* fluorinated m-ZrO2(-111) with 18.0 F/nm², reaction Zr(py)2* + 4 F* → Zr vacancy + ZrF4(py)2(g) (py = pyridine) at a top Zr atom (originally bonded to 6 F; already out on the surface, 6.4 Å from its lattice site), in a rebuilt form of the surface, 1.33 nm² cell: ωB97M-V//r2SCAN+rVV10 (remark: not checked against measurements; crowded by its periodic images; includes a rearrangement of the surface; the surface has many rebuilt forms, and lower ones may exist; the surface is metastable, as it has a lower form) E_des of the etch product 4.02 eV
* 6-coordinate surface site on α-AlF3(01-12), reaction Al(acnac)2* + F* → Al vacancy + AlF(acnac)2(g) (acnac = 4-iminopent-2-en-2-olate) at a top Al atom (originally bonded to 6 F), 1.92 nm² cell: RPBE//r2SCAN+rVV10 (remark: not checked against measurements; a state may be metastable) E_des of the etch product 1.22 eV
* fivefold site of ScF3(100), reaction Sc(CF3COO)* + 2 F* → Sc vacancy + ScF2(CF3COO)(g) at a top Sc atom (originally bonded to 5 F), 1.62 nm² cell: HSE06-D3(BJ)//r2SCAN+rVV10 (remark: not checked against measurements; includes a rearrangement of the surface; the vacancy's form may be peculiar to r2SCAN+rVV10) E_des of the etch product 6.22 eV
* CoCl2(10-14) + 1 CoCl2 unit, reaction Co(hfac)* + Cl* → CoCl(hfac)(g) at the added Co atom (originally bonded to 4 Cl), 1.49 nm² cell: ωB97M-V//r2SCAN+rVV10 (remark: not checked against measurements) E_des of the etch product 1.77 eV
* β-ZrF4(-111), reaction Zr(NMe2)3* + F* → Zr vacancy + ZrF(NMe2)3(g) at a top Zr atom (originally bonded to 6 F), 1.80 nm² cell: RPBE//r2SCAN+rVV10 (remark: not checked against measurements; a state may be metastable) E_des of the etch product -0.20 eV
* fluorinated (111) facet of bixbyite Y2O3 carrying 3.1 F per square nanometre, reaction Y(CO)* + 3 F* → Y vacancy + YF3(CO)(g) at a top Y atom (originally bonded to 3 O and 3 F), 1.94 nm² cell: r2SCAN+rVV10 (remark: not checked against measurements; a state may be metastable) E_des of the etch product 8.41 eV
* MnCl2(10-14), reaction Mn(NMe2)* + Cl* → Mn vacancy + MnCl(NMe2)(g) at a top Mn atom (originally bonded to 5 Cl), 1.58 nm² cell: RPBE//r2SCAN+rVV10 (remark: not checked against measurements) E_des of the etch product 1.06 eV
* NiCl2(10-14) + 1 NiCl2 unit, reaction Ni(THF)* + 2 Cl* → NiCl2(THF)(g) at the added Ni atom (originally bonded to 4 Cl), 1.44 nm² cell: r2SCAN+rVV10 (remark: not checked against measurements) E_des of the etch product 1.87 eV
* GaF3(01-12) at its fivefold site, reaction Ga(tfac)3* → Ga vacancy + Ga(tfac)3(g) (tfac = trifluoroacetylacetonate) at a top Ga atom (originally bonded to 5 F), 2.01 nm² cell: HSE06-D3(BJ)//r2SCAN+rVV10 (remark: not checked against measurements; a state may be metastable) E_des of the etch product 2.22 eV
* AgCl surface with (100) orientation, reaction AgBr* → Ag vacancy + AgBr(g) at a top Ag atom (originally bonded to 4 Cl), 1.81 nm² cell: HSE06-D3(BJ)//r2SCAN+rVV10 (remark: not checked against measurements; the whole slab distorted, so it may not be the real surface) E_des of the etch product 2.91 eV
* fluorinated rutile SnO2(110), with 9.3 F per nm², reaction Sn(C2H5)4* → Sn vacancy + Sn(C2H5)4(g) at a top Sn atom (originally bonded to 5 O and 1 F), 1.29 nm² cell: r2SCAN+rVV10 (remark: not checked against measurements; a state may be metastable; sensitive to the slab's thickness) E_des of the etch product 1.13 eV
* CuCl(110), reaction CuH* → Cu vacancy + CuH(g) at a top Cu atom (originally bonded to 3 Cl), 1.60 nm² cell: rev-vdW-DF2//r2SCAN+rVV10 (remark: not checked against measurements; the whole slab distorted, so it may not be the real surface) E_des of the etch product 3.02 eV
* β-ZrF4(100) with one added ZrF4 unit, reaction Zr(en)* + 4 F* → ZrF4(en)(g) (en = ethylenediamine) at the added Zr atom (originally bonded to 6 F), 1.54 nm² cell: ωB97M-V//r2SCAN+rVV10 (remark: not checked against measurements) E_des of the etch product 3.36 eV
* HfF4(100), reaction Hf(OH)* + 3 F* → Hf vacancy + HfF3(OH)(g) at a top Hf atom (originally bonded to 6 F), 1.52 nm² cell: rev-vdW-DF2//r2SCAN+rVV10 (remark: not checked against measurements) E_des of the etch product 2.99 eV
* SnF4 surface with (001) orientation, reaction Sn(HCOO)3* + F* → Sn vacancy + SnF(HCOO)3(g) at a top Sn atom (originally bonded to 6 F), 1.65 nm² cell: r2SCAN+rVV10 (remark: not checked against measurements) E_des of the etch product 3.81 eV
* amorphous HfOF2, reaction Hf(HCOO)2* + 2 F* → Hf vacancy + HfF2(HCOO)2(g) at a top Hf atom (originally bonded to 6 F), 1.39 nm² cell: HSE06-D3(BJ)//r2SCAN+rVV10 (remark: not checked against measurements; a state may be metastable; one site of one small amorphous model) E_des of the etch product 3.66 eV